Formula & Space group & System & Theory & Remark & Result \\
\hline
C in place of one Si atom 0.4 Å below the Si-terminated ZrSi2(021) surface & - & axes c < a < b, C relaxes off the site & RPBE on rescaled rev-vdW-DF2 geometries & the same calculation in rev-vdW-DF2 missed its lab check on pure metals; metastable, as the impurity lies lower away from the site & substitution energy (C taken from gaseous CH4 minus 2 H2, Si returned to solid Si) 3.45 eV; segregation energy (from the like site 5.3 Å deep, negative if this site is favored) -1.18 eV \\
alpha-quartz O2Si & P3_221 & C–Sn complex (C_O–Sn_Si), charge +1, spin 1/2, about C1 symmetry, nucleus: Sn with 2 O at 1.97 to 2.30 Å, part of the defect, 3.03 Å from the atom with the most spin & HSE06 & this charge is never the stable one; the isotropic part lacks core polarization & isotropic ¹¹⁹Sn hyperfine coupling a -81.9 MHz; axial ¹¹⁹Sn hyperfine coupling b (A∥ = a + 2b) -37.8 MHz \\
β-N4Si3 & - & B–H complex (B_Si–H_i), total magnetic moment 1 μB for q = -1 and 0 μB for q = -2, metastable configuration at q = -2 & HISS & one charge is never the lowest (negative U); it has rearranged away from the named sites; the pair isn't bound at some charges; such values missed their lab check & vertical emission energy if radiative (electron capture at charge -1) 1.05 eV; vertical photoionization energy (electron release from charge -2) 5.19 eV; vertical emission energy if radiative (hole capture at charge -2) 1.43 eV; vertical photoionization energy (hole release from charge -1) 5.57 eV \\
amorphous InGaZnO4 (cooled at 3 K/ps) & - & O atom (bonded to 1 In, 1 Ga and 1 Zn; 3.84 Å from the defect) at interstitial H (charge +1; as a hydroxyl; nearest metals In at 2.5 Å, In at 2.7 Å, In at 2.7 Å, Zn at 2.7 Å and Ga at 2.7 Å) & HSE06 on r2SCAN geometries & such values missed their lab check; a learned potential made the glass & quadrupole coupling C_Q of ¹⁷O 5.53 MHz \\
gaseous Mn(EtCp)2 & - & name: bis(ethylcyclopentadienyl)manganese & r2SCAN-D4//ωB97X-D3(BJ) & a ground state's spin is unsure & electronic energy of the sextet relative to the doublet 0.37 eV \\
Ti-alloyed polar Pca2₁ ZrO2 with Ti on 25% of cation sites & - & unstressed, one Zr24Ti8O64 SQS, uniform polarization inversion, polar → tetragonal → reversed polar & HSE06 on r2SCAN+rVV10 geometries & not checked against measurements; the tetragonal structure is distorted; the reversed state isn't stable & barrier to reach the tetragonal phase 3.5 meV per formula unit \\
Al(C2H5)Cp adsorbed on Al-terminated γ-TiAl(110) & - & - & optB88-vdW//rev-vdW-DF2 & the same calculation in rev-vdW-DF2 missed its lab check; some starts fell apart, so it may be short-lived & formation energy (against Al(s), CH4(g) and H2(g)) 5.83 eV \\
reaction Ru(EtCp)2* → Ru(cyclo[C(CHCH3)CHCHCHCH])(EtCp)* + H* on Ru(0001) precovered with 10.1 H per nm² & - & 1.59 nm² surface supercell & harmonic transition-state theory on r2SCAN+rVV10//rev-vdW-DF2 & the same calculation in rev-vdW-DF2 missed its lab check on clean surfaces' barriers; the search may have missed a lower arrangement of the layer; any barrier to entering the layer is left out; may be too fast, as any rise to the separated fragments isn't counted & log10 of the reaction probability per collision from the gas (300 °C, if the layer doesn't block it) 0.0 \\
hafnon (HfO4Si) & - & Ga-on-Hf substitution (Ga_Hf) & r2SCAN with HSE06 band edges + a polaron self-interaction correction & a charge may not be stable; the host's gap may be too narrow; the carriers probably lie mostly on the host's atoms; this method missed its lab check & transition level above valence band (0/-1) 1.23 eV; transition level below conduction band (0/-1) 6.01 eV \\
Si36N22C28H54 model of a-SiCN:H at 39 at% H & - & one Xe atom, lowest-energy site in one cell, centered 2.79 Å from the nearest atom of the pristine glass, shortest contact Xe–H 2.84 Å & r2SCAN+rVV10 & not checked against measurements; the glass is a bond-switching model & solution energy (from the free gas, negative if bound) -0.35 eV; zero-point correction to the solution energy 0.01 eV \\
dissociation of adsorbed PF3 into adsorbed PF2 and F on Mo(110) & - & - & r2SCAN+rVV10//rev-vdW-DF2 & not checked against measurements & reaction energy (each species adsorbed separately) -1.12 eV \\
the gas-phase ion-pair formation e⁻ + Hdmae → CH2NMe2⁺ + CH2OH⁻ + e⁻ & - & parent molecule: 2-dimethylaminoethanol & B2GP-PLYP-D3(BJ)//ωB97X-D3(BJ) & not checked against measurements & thermochemical threshold energy at 0 K 9.05 eV \\
HCOOH on the bare TiN(100) surface & - & undissociated, 0.86 molecules/nm² & r2SCAN+rVV10 & the program warned about an electronic state; at best metastable, as a reacted form is lower in r2SCAN+rVV10 & shortest bond from adsorbate O to surface Ti 2.18 Å; shortest hydrogen bond (O-H···N, from the adsorbate's H to the acceptor) 1.46 Å; largest change in O-H bond length on adsorption 0.136 Å; largest change in C-O bond length on adsorption -0.053 Å; largest change in C-H bond length on adsorption -0.001 Å \\
amorphous In-Zn oxide (In:Zn = 1:3) & - & O atom (bonded to 3 In and 2 Zn; to 2 In and 2 Zn without the defect; 2.74 Å from the defect) at an O vacancy holding one H (charge +1; as H on metal; the missing O was bonded to 1 In and 3 Zn; nearest metals Zn at 1.7 Å, In at 2.1 Å, Zn at 2.2 Å, Zn at 2.5 Å and Zn at 3.1 Å) & r2SCAN & such values missed their lab check; a learned potential made the glass & quadrupole coupling C_Q of ¹⁷O -2.51 MHz; field-gradient asymmetry η 0.34 \\
the reaction C2H5* → CH3CH* + H* on Si-terminated PtSi(011) (axes b < a < c) & - & - & r2SCAN+rVV10//rev-vdW-DF2 & not checked against measurements & reaction energy (each species adsorbed separately) 0.75 eV \\
H3PO4-assisted hydrolysis of the Si–Si bond in the silicon cluster model SiH(SiH3)2-SiH3 in aqueous solution & - & 3 extra explicit H2O, [etchant] = 1 M, associative pathway & r2SCAN-D4/SMD//B3LYP-D4 & this method missed its lab check; the change with temperature is unreliable & log10 of the Eyring rate per bond in s⁻¹ (80 °C, 1 mol/L of etchant) -12.3; log10 of the Eyring rate per bond in s⁻¹ (160 °C, 1 mol/L of etchant) -9.5 \\
gallium zinc oxide (amorphous, 1 Ga per 2 Zn) & - & Ga atom (bonded to 4 O; 2.86 Å from the defect) at an O vacancy (charge +2; the missing O was bonded to 1 Ga and 2 Zn; nearest metals Zn at 2.5 Å, Zn at 2.5 Å, Ga at 2.9 Å, Ga at 3.1 Å and Ga at 3.4 Å) & LAK on r2SCAN geometries & such values missed their lab check; a learned potential made the glass; includes a lasting rearrangement of the glass & quadrupole coupling C_Q of ⁷¹Ga -33.3 MHz \\
Ta(C2H5)Br4(ads) on Al3Ta(110) with Al termination & - & - & rev-vdW-DF2 & - & net Bader charge on the adsorbate -1.66 e; work function change on adsorption (one adsorbate per 1.4 nm²) 0.43 eV; highest harmonic wavenumber of the adsorbate 2995 cm-1 \\
neutral Cu atom interacting with a neutral Re atom in vacuum & - & ΔE = E_pair − ΣE_atom, lowest electronic state identified & scalar-relativistic ωB97M-V & not checked against measurements & interaction energy (0.35 Å apart) 7671.9 eV; interaction energy (0.4 Å apart) 5172.5 eV; interaction energy (0.45 Å apart) 3615.4 eV; interaction energy (0.5 Å apart) 2595.1 eV; interaction energy (0.6 Å apart) 1382.3 eV; interaction energy (0.7 Å apart) 746.8 eV \\
polar orthorhombic (Pca21) Hf0.5Zr0.5O2 with Ge on 6.25% of the cation sites & - & clamped to the polar phase's (111) plane at -1% biaxial strain, in its own lowest orientation, one quasi-random Hf15Zr15Ge2O64 cell & HSE06 on r2SCAN+rVV10 geometries & not checked against measurements & energy relative to the polar Pca21 film 0.0 meV per formula unit \\
gas-phase negative ion formation via e⁻ + GeF3Cl → GeF3 + Cl⁻ & - & - & r2SCAN-D4//ωB97X-D3(BJ) & not checked against measurements & thermochemical threshold energy at 0 K 0.35 eV \\
Σ9 (111)/(-1-15)[1-10] asymmetric tilt grain boundary in CsCl-type IrAl & - & - & RPBE & not checked against measurements & work of separation 2.86 J/m² \\
a-HfO2 (6.7 OH/nm²) & - & hexamethyldisilazane adsorbed, 10 Pa gas pressure, 1.19 nm² cell & transition-state theory on HSE06-D3(BJ)//r2SCAN+rVV10 & not checked against measurements; one patch of a glass that a learned potential made & log10 of the equilibrium fractional coverage by the intact molecule, ignoring reactions (250 °C) -2.9 \\
gas-phase dissociative ionization e⁻ + Rh(allyl)2 → Rh(allyl)⁺ + allyl + 2 e⁻ & - & - & r2SCAN-D4//ωB97X-D3(BJ) & not checked against measurements & thermochemical threshold energy at 0 K 9.57 eV \\